formula	symmetry	case	method	density of electronic states g(E) within roughly 0.4 eV on either side of the Fermi level [states/eV per atom]
Ru5Rh4Pt	#6	neutral vacancy on the Ru sublattice (site 4 of 5), 40-atom cell	GGA-PBEsol	1.128